First-principles data

Q: What does HSE give for a (100)-oriented surface of LaCoGeN (P4/nmm) (3.8 Å thin film) (remark: doubtful: it includes the strain energy of another functional's geometry)?
A: The surface energy is 0.9 J m⁻².

Q: What does GGA-PBEsol give for Ag substituting for Pt (next to 11 Pt and 1 Rh) in RhPt8 (I4/mmm) (1 in 24) (remark: doubtful: the average over energy may be far from the value at the Fermi level itself, and can even change the other way)?
A: The density of states within about 0.4 eV of the Fermi energy is 1.520 states/eV per atom.

Task: estimate the HSE result for Mg5Pt2 (C2/c) (remark: doubtful: it includes the strain energy of another functional's geometry).
Answer: enthalpy of formation -0.7 eV per atom

Q: What does HSE06+D3 give for a substitutional Bi impurity at the S site (Bi_S) in orthorhombic SiS2 (1/32 substitution)?
A: The calculated width of the largest electronic gap close to E_F is 1.671 eV, the calculated gap between the highest occupied and lowest unoccupied levels is 1.671 eV, the net μ_spin per cell is 1 μB and the highest spin moment of any atom is 0.419 μB.

Q: What does r²SCAN+D3(BJ) give for the (11-20) surface of In3GaAsSb3 (R3m) (6.7 Å film)?
A: The electron affinity is 4.5 eV.

Q: What does HSE give for the neutral Sb self-interstitial (Sb_i) in Ba4SbSe2Br (I4/mmm) (32-atom simulation cell, with respect to the elemental phases) (remark: doubtful: it includes the strain energy of another functional's geometry)?
A: The E_f is 2.9 eV.

Q: What does PET-OMat-S+D3(BJ) (machine-learned potential) give for neutral Sb on the I site (Sb_I) in SbSI (C2/m) (36-atom simulation cell, with respect to the elemental phases)?
A: The E_f is 2.6 eV.

Task: estimate the r²SCAN result for a (110)-oriented surface of MgVRu2 (P4/mmm) (4.2 Å thin film).
Answer: work function φ 4.6 eV

Q: What does SOGGA give for half-Heusler TaCoSn (F-43m)?
A: The calculated width of the largest electronic gap close to E_F is 1.030 eV and the calculated gap between the highest occupied and lowest unoccupied levels is 1.030 eV.

Task: estimate the WC result for As substituting for Te (next to 3 Ba, 2 Ca and 1 Sr) in Ba2SrCaTe4 (P2/m) (12.5% As).
Answer: net μ_spin per cell 0.907 μB and highest spin moment of any atom 0.206 μB

Task: estimate the TM result for a (100)-oriented surface of ordered In0.4Al0.6P0.4As0.6 (C2) (13.6 Å thin film) (remark: doubtful: it includes the strain energy of another functional's geometry).
Answer: surface energy 1.1 J m⁻²

Q: What does r²SCAN+D3(BJ) give for Sn2SSe3 (Cm)?
A: The enthalpy of formation is -0.5 eV per atom.

Q: What does HSE give for S substituting for Se in Ba2Ag2NiO2Se2 (I4/mmm) (1 in 8)?
A: The density of states within about 0.4 eV of the Fermi energy is 0.001 states/eV per atom and the highest spin moment of any atom is 1.736 μB.

Q: What does LDA give for a (110)-oriented surface of NiAl5 (P4/mmm) (9.9 Å thin film)?
A: The density of states within about 0.2 eV of the Fermi energy is 0.405 states/eV per atom.

Q: What does r²SCAN give for Sc2Au4ZnGa (R-3m)?
A: The enthalpy of formation is -0.6 eV per atom.

Task: estimate the HSE result for a (11-20)-oriented surface of LaAg2Zn (R-3m) (11.4 Å thin film).
Answer: work function φ 3.5 eV